DFT results

MoCrC$_{2}$ [P-3m1], (10-10) surface, 4.9 Å film by PBE+D2 (remark: doubtful: it includes the strain energy of another functional's geometry) -> surface energy 2.96 J/m2
Ba$_{2}$NbTiO$_{6}$ [P4/mmm], neutral O-site vacancy (next to 1 Nb and 1 Ti), 30-atom cell by optB88-vdW -> density of electronic states g(E) within roughly 0.4 eV on either side of the Fermi level 0.308 states/eV per atom
IrPtSi$_{2}$ [P2$_{1}$/m] by r²SCAN -> density of electronic states g(E) within roughly 0.2 eV on either side of the Fermi level 0.120 states/eV per atom
HgSnCO [R3m], (11-20) surface, 14.5 Å film by r²SCAN -> calculated energy gap 0.35 eV
Ti2Pt2SiGe [P-4m2] by HSE -> calculated maximum gap around the Fermi energy 1.741 eV, calculated HOMO-LUMO gap 1.741 eV
CaH$_{4}$CdO$_{4}$, neutral H-site vacancy (site 1 of 2) in a sheet, 20-atom cell, from the pure elements by GGA-PBE -> energy of formation 2.87 eV
Mo2CSi [Pmn21], (100) surface, 4.5 Å film by r²SCAN -> surface energy 2.65 J/m2
TaMoC$_{2}$ [P-6m2], neutral Ta on the Mo site, 36-atom cell by r²SCAN -> mean outward relaxation of the nearest neighbours around the defect 0.033 Å, displacement d$_{max}$ of the most displaced host atom 0.035 Å
Li$_{3}$Cl$_{2}$I [I4/mmm] by r²SCAN -> lattice parameter a 3.915 Å, calculated density 2.950 g cm⁻³
Ca$_{2}$SnGe$_{2}$ [P4/mbm], Sb substituting for Ge, 25% Sb by rev-vdW-DF2 -> density of electronic states g(E) within roughly 0.4 eV on either side of the Fermi level 0.368 states/eV per atom
wurtzite AlN by GGA-PBE -> lattice parameter a 3.130 Å, lattice constant c 5.018 Å; vs expt.: a = 3.11, c = 4.97 Å (wurtzite)
ThCo$_{2}$As$_{2}$, film with its surfaces parallel to the (100) planes, about 8 Å thick (on the ordered crystal's own axes) by DFT-LDA -> density of electronic states g(E) within roughly 0.2 eV on either side of the Fermi level 0.803 states/eV per atom, near-E$_{F}$ spin polarization 4.08 %, highest spin magnetic moment among all atomic sites 0.350 μ_B
HfTiSi3Ge [Cm], neutral Si vacancy (next to 1 Ge, 1 Si and 4 Ti), 24-atom cell, from the pure elements by BLYP (remark: doubtful: it includes the strain energy of another functional's geometry) -> energy of formation -0.39 eV
BN [Fmm2], 2D sheet, 4 layers by DFT-LDA -> reciprocal of the direction-averaged inverse hole effective mass 0.709 m_e
Zn$_{4}$SeTe$_{3}$ [R3m] by GGA-PBE -> lattice parameter a 4.300 Å, lattice constant c 42.02 Å
GaAl$_{2}$PAs$_{2}$ [Imm2] by GGA-PBE -> calculated E$_{g}$ (direct) 1.527 eV
Sr2ZrTiO6 [I4/m], (100) surface, 11.1 Å film by r2SCAN+D3(BJ)-ATM -> calculated energy gap 3.43 eV
LaPd$_{2}$Zn [P6$_{3}$/mmc], (10-10) surface, 11.4 Å film by GGA-PBE (remark: doubtful: it includes the strain energy of another functional's geometry) -> surface energy 1.37 J/m2
Si$_{3}$CGe$_{2}$ [I-4m2], (100) surface, 5.5 Å film, hydrogen-capped by GGA-PBE -> conduction band minimum below the vacuum level 3.52 eV
Pb$_{3}$GeI$_{8}$, 2D sheet by GGA-PBE -> calculated energy gap 2.33 eV
TiPdGe [P-62m], (10-10) surface, 9.6 Å film by GGA-PBEsol (remark: doubtful: it includes the strain energy of another functional's geometry) -> surface energy 2.00 J/m2
MoSi2-type Au2Al [I4/mmm], (001) surface, 17.5 Å film by MACE-MPA-0 (machine-learned potential) -> surface energy 1.03 J/m2
Ni3Si [R-3m], under +1.2% of biaxial strain in the (111) plane by GGA-PBEsol (remark: doubtful) -> density of electronic states g(E) within roughly 0.4 eV on either side of the Fermi level 0.517 states/eV per atom
PdS$_{2}$ [Pbca], (010) surface, 11.2 Å film by GGA-PBE (remark: doubtful) -> work function φ 4.76 eV
ε-GaSe, 2D sheet, 2 layers by HSE06@PBE -> conduction band minimum below the vacuum level 3.66 eV; vs expt.: GaSe (phase not stated): electron affinity = 3.35 eV
SnPbSi$_{4}$C$_{3}$Ge$_{3}$ [Cm] by GGA-PBEsol -> density of electronic states g(E) within roughly 0.4 eV on either side of the Fermi level 0.294 states/eV per atom
rock salt TiN, (001) surface, 6.4 Å film by PET-MAD-S 1.6 (machine-learned potential) -> surface energy 1.33 J/m2
NiAs-type NiSe, (10-10) surface, 6.3 Å film by r²SCAN -> nearest-neighbor distance averaged over all atoms 2.426 Å, extent of the slab's atomic coordinates along the surface normal 5.099 Å, shortest interatomic distance 2.410 Å
LiH [Fm-3m], (001) surface, 4.0 Å film by r²SCAN -> extent of the slab's atomic coordinates along the surface normal 2.005 Å
Sn$_{2}$Ge$_{5}$Si [P3m1], neutral Ge-site vacancy (site 5 of 5), under -2.4% of biaxial strain in the (0001) plane, 32-atom cell by GGA-PBEsol -> mean outward relaxation of the nearest neighbours around the defect -0.538 Å, displacement d$_{max}$ of the most displaced host atom 1.921 Å
WSi2, (110) film, about 11 Å thick by GGA-PBEsol -> lattice parameter a 4.531 Å, cell parameter along the b axis 7.820 Å, nearest-neighbor distance averaged over all atoms 2.536 Å, geometric thickness (center to center of the outermost atoms) 9.143 Å
MoPt2-type VNi$_{2}$, (110) surface, 10.2 Å film by MEAM (force field) -> surface energy 2.00 J/m2